When Ta3PbS6 (P6_3/mcm, hexagonal) is calculated with MACE-MPA-0 (machine-learned potential), the E_f is -1.1 eV per atom. When ordered Sn0.25Ge0.75Se (Pm, monoclinic) (+2.25% shear strain between [010] and [001]) is calculated with rev-vdW-DF2, the m_h* (harmonic average over directions) is 0.405 m_0, the strain energy is 0.378 meV per atom and the shear stress τ is 0.231 GPa. We ran PET-OMAD-S (machine-learned potential) on NbSiC2 (R3m, rhombohedral) and found that its E_f is 0.1 eV per atom. We ran DFT (PBEsol) on Zr2N2O (P2_1/m, monoclinic) (-3% biaxial strain in the (001) plane) and found that its theoretical band gap is 0.9 eV. We ran PBE+D3(BJ) on WCTe (Cmc21) (remark: doubtful) and found that its b-axis lattice constant is 13.85 Å. We ran PET-OMat-S (machine-learned potential) on Ta2MoCo9 (R-3m, rhombohedral) and found that its G_Hill is 117.1 GPa, its Young's modulus E in the Hill approximation is 299.1 GPa, its elastic constant C11 is 397.5 GPa, its elastic constant C12 is 161.0 GPa, its elastic constant C13 is 119.2 GPa and its elastic constant C33 is 416.7 GPa. We ran DFT (PBE) on cubic perovskite SrTiO3 (+0.8% biaxial strain in the (001) plane) and found that its strain energy is 1.496 meV per atom and its avg. in-plane stress (+ = tension) is 2.678 GPa. When ordered ZrS0.2Se1.8 (P3m1, trigonal) is calculated with DFT-LDA (remark: doubtful: it includes the strain energy of another functional's geometry), the E_f is -1.4 eV per atom. We ran HSE06@PBE on ordered Ga0.625Al0.375N (Cm, monoclinic) and found that its theoretical E_g (direct) is 3.824 eV. When a 2D sheet of MgO is calculated with HSE06 hybrid DFT, the electron affinity χ is 1.5 eV. We ran DFT (PBE) on Li2MnF6 (P-31c, trigonal) (spins ferromagnetic) and found that its highest spin magnetic moment among all atomic sites is 2.719 μ_B. We ran DFT (PBEsol) on TaP (P-6m2, hexagonal) and found that its atomic volume is 15 Å³ per atom. When Sc4InN5 (C2/m) (+1.6% biaxial strain in the (001) plane, other dimensions held) is calculated with DFT (PBE), the theoretical E_g (direct) is 1.335 eV. We ran DFT (PBE) on MnNb2O6 (P42/mnm) and found that its highest spin magnetic moment among all atomic sites is 4.554 μ_B. We ran PET-OMat-S (machine-learned potential) on ordered Mg0.25Zn0.75S (Pm, monoclinic) (+2.4% uniaxial strain along [010], other dimensions held) and found that its strain energy is 3.659 meV per atom and its uniaxial tensile stress (negative in compression) is 2.307 GPa. When GaAl6N7 (R3m, rhombohedral) is calculated with SevenNet-l3i5+D3(BJ) (machine-learned potential), the atomic volume is 11 Å³ per atom.